## ordered AlAs$_{0.5}$P$_{0.5}$ [P$\bar{4}$m2]
HSE06 results
calculated smallest direct gap: 2.247 eV

## RbNiV$_2$O$_7$ [P2/c]
PBE+U results
volume: 13.1 Å³/atom

## SnSi5C3Ge3 [P3m1]
PBEsol results
lattice constant a: 3.056 Å
lattice constant c: 22.57 Å
density: 4.668 g/cm³
mean distance to the nearest neighbour: 2.201 Å

## ZnMnSSe [R3m]
PET-OMat-S (machine-learned potential) results
remark: not the ground state
shear modulus (Hill average): 23.64 GPa
Young's modulus (Hill average): 63.61 GPa
elastic constant C11: 103.3 GPa
elastic constant C12: 47.11 GPa
elastic constant C13: 47.18 GPa
elastic constant C33: 131.2 GPa

## potassium tetrafluoromanganate(II) [I4/mmm], under uniaxial strain of +0.75% in the [110] direction
r2SCAN results
calculated band gap: 2.87 eV

## ordered K$_{0.5}$Na$_{0.5}$F [R$\bar{3}$m]
WC results
calculated band gap: 6.17 eV

## InB$_4$As$_5$ [R3m]
GFN1-xTB (tight binding) results
remark: without LO-TO splitting
top optical phonon: 726 cm-1

## Ba2TiVO6 [P4/mmm], +3% uniaxial strain along [001], other dimensions held
r2SCAN results
mean distance to the nearest neighbour: 2.155 Å
shortest distance from V to its first shell of neighbours: 1.980 Å
longest distance from V to its first shell of neighbours: 2.037 Å

## Sr2SnTiO6 [P4/mmm], started as P4mm
r2SCAN results
energy relative to the P4/mmm structure: 0.07 meV/atom

## WFe [Cmmm], under uniaxial strain of -1% in the [001] direction
revPBE results
calculated band gap: 0.00 eV

## W3NbSSe7 [P3m1]
LDA results
calculated band gap: 0.00 eV

## Pb2HfRuO6 [P4/mmm]
optB88-vdW results
remark: doubtful: it includes the strain energy of another functional's geometry
energy of formation: -2.02 eV/atom

## β-tin silicon [I4$_1$/amd], [110] axis strained by +2.4%, remaining dimensions unchanged
PET-OMAD-S (machine-learned potential) results
remark: without LO-TO splitting
top optical phonon: 320 cm-1
expt.: unstrained Si (diamond, Fd-3m): highest zone-centre phonon = 15.56 THz (Raman spectroscopy)

## PbSi2N4 [Pm]
PBE0@PBE results
calculated band gap: 2.57 eV

## ScGa2AlN4 [P-42m], +1% biaxial strain in the (001) plane
PBEsol results
mean electron mass: 0.26 m_e

## NiAs-type titanium monoantimonide, under uniaxial strain of +3% in the [0001] direction
PBEsol results
density of states within about 0.2 eV of the Fermi level: 0.964 states/eV per atom
mean Fermi velocity: 2.535 10⁵ m/s
energy relative to the unstrained cell: 3.832 meV/atom
uniaxial stress, positive in tension: 1.916 GPa